First-principles data

compound  symmetry  system  functional  remark  result
SrCaMg₄Al₂Sn₂  Amm2  -  GGA-PBEsol  -  lowest optical phonon at the zone centre (negative if imaginary) 64.15 cm⁻¹
ZrTi₄NbN₆  P3m1  -  GGA-PBEsol  -  formation energy -1.78 eV per atom
Ba₄Hg₂BiAsSb₂  Pm  -  PET-MAD-S 1.6 (machine-learned potential)  without LO-TO splitting  highest zone-center phonon 155 cm⁻¹
AuCd5  P-62m  on the lattice of AuAg5  SCAN  -  density of states within about 0.2 eV of the Fermi level 0.232 states/eV per atom
InAl3N3As  R3m  +1.5% biaxial strain in the (0001) plane, other dimensions held  HSE12s+SOC  -  computed band gap 0.00 eV
YScP₂  R-3m  -  HSE  doubtful: it includes the strain energy of another functional's geometry  formation energy -1.76 eV per atom
Pt₂AgB  R3m  -  PET-OMat-S (machine-learned potential)  -  lowest optical phonon at the zone centre (negative if imaginary) 67.36 cm⁻¹
VMo2Co9  P-3m1  -  GGA-PBEsol  -  longitudinal speed of sound in a polycrystal 7.174 km/s; transverse speed of sound in a polycrystal 4.074 km/s; elastic Debye temperature 608.5 K
Sr2TaNbF14  Pm  -  HSE  -  computed smallest direct gap 6.993 eV
Ti₂MoNbRu₄  P4/mmm  -  HSEsol+SOC  -  computed band gap 0.00 eV
Sc₄SbS₄  I4/m  -  GGA-PBEsol  -  lowest optical phonon at the zone centre (negative if imaginary) 64.00 cm⁻¹; resistivity from phonons at 300 K (in the basal plane) 47.71 μΩ cm; resistivity from phonons at 300 K (along c) 29.12 μΩ cm; electron-phonon coupling constant λ 0.258; electrons' mean free path at 300 K 8.118 nm
TiZrVSe₆  R3  -  HSE  -  magnetic moment 0.14 μB per atom